Computed values

Task: estimate the an optimally tuned hybrid (PBE-based, with a spin-orbit correction) result for CsLuS2 (space group R-3m).
Answer: min. direct gap minus Eg (optimally tuned hybrid DFT) 0.79 eV

Q: What does an optimally tuned hybrid (PBE-based, with a spin-orbit correction) give for Mg2AlTaO6 (space group R3)?
A: The min. direct gap minus Eg (optimally tuned hybrid DFT) is 0.01 eV.

Q: What does an optimally tuned hybrid (PBE-based, with a spin-orbit correction) give for tetragonal bismuth oxyiodide (space group P4/nmm)?
A: The min. direct gap minus Eg (optimally tuned hybrid DFT) is 0.07 eV.

Task: estimate the an optimally tuned hybrid (PBE-based, with a spin-orbit correction) result for ordered Rb0.2Li0.8F (space group I41/amd).
Answer: min. direct gap minus Eg (optimally tuned hybrid DFT) 0.15 eV

Task: estimate the an optimally tuned hybrid (PBE-based, with a spin-orbit correction) result for LiNbO2 (space group P63/mmc).
Answer: min. direct gap minus Eg (optimally tuned hybrid DFT) 0.00 eV

Q: What does an optimally tuned hybrid (PBE-based, with a spin-orbit correction) give for Cs2PbF6 (space group Fm-3m)?
A: The min. direct gap minus Eg (optimally tuned hybrid DFT) is 0.00 eV.

Task: estimate the an optimally tuned hybrid (PBE-based, with a spin-orbit correction) result for CsSO3F (space group Ima2).
Answer: min. direct gap minus Eg (optimally tuned hybrid DFT) 0.00 eV

Q: What does an optimally tuned hybrid (PBE-based, with a spin-orbit correction) give for Tl3AsS3 (space group R3m)?
A: The min. direct gap minus Eg (optimally tuned hybrid DFT) is 0.00 eV.

Q: What does an optimally tuned hybrid (PBE-based, with a spin-orbit correction) give for Cs2AuTaS4 (space group C2)?
A: The min. direct gap minus Eg (optimally tuned hybrid DFT) is 0.24 eV.

Task: estimate the an optimally tuned hybrid (PBE-based, with a spin-orbit correction) result for KYGeS4 (space group P21).
Answer: min. direct gap minus Eg (optimally tuned hybrid DFT) 0.11 eV

Task: estimate the an optimally tuned hybrid (PBE-based, with a spin-orbit correction) result for HgIBr (mercury(II) bromide iodide) (space group Pmmn).
Answer: min. direct gap minus Eg (optimally tuned hybrid DFT) 0.00 eV

Q: What does an optimally tuned hybrid (PBE-based, with a spin-orbit correction) give for ThNF (thorium nitride fluoride) (space group R-3m)?
A: The min. direct gap minus Eg (optimally tuned hybrid DFT) is 0.00 eV.

Q: What does an optimally tuned hybrid (PBE-based, with a spin-orbit correction) give for Mg3TeSe2 (space group Imm2)?
A: The min. direct gap minus Eg (optimally tuned hybrid DFT) is 0.00 eV.

Task: estimate the an optimally tuned hybrid (PBE-based, with a spin-orbit correction) result for ordered Rb0.5K1.5S (space group Pn-3m).
Answer: min. direct gap minus Eg (optimally tuned hybrid DFT) 0.00 eV

Task: estimate the an optimally tuned hybrid (PBE-based, with a spin-orbit correction) result for SrSO4·2H2O (space group C2/c).
Answer: min. direct gap minus Eg (optimally tuned hybrid DFT) 0.03 eV

Task: estimate the an optimally tuned hybrid (PBE-based, with a spin-orbit correction) result for Cs2Se2 (space group P-62m).
Answer: min. direct gap minus Eg (optimally tuned hybrid DFT) 0.20 eV

Q: What does an optimally tuned hybrid (PBE-based, with a spin-orbit correction) give for Be2H(NH2)Br2 (space group C2)?
A: The min. direct gap minus Eg (optimally tuned hybrid DFT) is 0.27 eV.

Task: estimate the an optimally tuned hybrid (PBE-based) result for AlCl2F (space group Immm).
Answer: min. direct gap minus Eg (optimally tuned hybrid DFT) 0.08 eV, short-range HFX fraction αSR (tuned) 47.1 % and mean-square spread of the Wannier orbital chosen for optimal tuning 1.41 Å²

Q: What does an optimally tuned hybrid (PBE-based) give for antifluorite sodium oxide?
A: The min. direct gap minus Eg (optimally tuned hybrid DFT) is 0.00 eV, the short-range HFX fraction αSR (tuned) is 30.7 % and the mean-square spread of the Wannier orbital chosen for optimal tuning is 1.06 Å².

Task: estimate the an optimally tuned hybrid (PBE-based, with a spin-orbit correction) result for Li2ZnGeO4 (lithium zinc germanate) (space group Pc).
Answer: min. direct gap minus Eg (optimally tuned hybrid DFT) 0.00 eV

Q: What does an optimally tuned hybrid (PBE-based, with a spin-orbit correction) give for BaAg2GeS4 (space group I-42m)?
A: The min. direct gap minus Eg (optimally tuned hybrid DFT) is 0.44 eV.

Task: estimate the an optimally tuned hybrid (PBE-based, with a spin-orbit correction) result for demicheleite-(Br) (bismuth sulfobromide) (space group Pnma).
Answer: min. direct gap minus Eg (optimally tuned hybrid DFT) 0.06 eV

Q: What does an optimally tuned hybrid (PBE-based, with a spin-orbit correction) give for K2HfCl6 (potassium hexachlorohafnate) (space group P21/c)?
A: The min. direct gap minus Eg (optimally tuned hybrid DFT) is 0.01 eV.

Task: estimate the an optimally tuned hybrid (PBE-based) result for NaMgH3 (sodium magnesium hydride) (space group Pnma).
Answer: min. direct gap minus Eg (optimally tuned hybrid DFT) 0.00 eV, short-range HFX fraction αSR (tuned) 44.9 % and mean-square spread of the Wannier orbital chosen for optimal tuning 1.32 Å²

Task: estimate the an optimally tuned hybrid (PBE-based, with a spin-orbit correction) result for SnP7 (space group R-3).
Answer: min. direct gap minus Eg (optimally tuned hybrid DFT) 0.00 eV

Task: estimate the an optimally tuned hybrid (PBE-based, with a spin-orbit correction) result for LiThNSe (space group P4/nmm).
Answer: min. direct gap minus Eg (optimally tuned hybrid DFT) 0.00 eV

Q: What does an optimally tuned hybrid (PBE-based, with a spin-orbit correction) give for SnI2F2 (space group I4/mmm)?
A: The min. direct gap minus Eg (optimally tuned hybrid DFT) is 0.00 eV.

Q: What does an optimally tuned hybrid (PBE-based, with a spin-orbit correction) give for GeSi2O6 (space group C2)?
A: The min. direct gap minus Eg (optimally tuned hybrid DFT) is 0.18 eV.

Q: What does an optimally tuned hybrid (PBE-based) give for Na4Al3Ti3O12Cl (space group P-43n)?
A: The min. direct gap minus Eg (optimally tuned hybrid DFT) is 0.00 eV, the short-range HFX fraction αSR (tuned) is 30.4 % and the mean-square spread of the Wannier orbital chosen for optimal tuning is 1.03 Å².

Task: estimate the an optimally tuned hybrid (PBE-based, with a spin-orbit correction) result for BaSrScNbO6 (space group I-4).
Answer: min. direct gap minus Eg (optimally tuned hybrid DFT) 0.00 eV

Q: What does an optimally tuned hybrid (PBE-based, with a spin-orbit correction) give for RbSbTe2 (space group R-3m)?
A: The min. direct gap minus Eg (optimally tuned hybrid DFT) is 0.40 eV.

Q: What does an optimally tuned hybrid (PBE-based, with a spin-orbit correction) give for M'-lutetium tantalate (space group P2/c)?
A: The min. direct gap minus Eg (optimally tuned hybrid DFT) is 0.31 eV.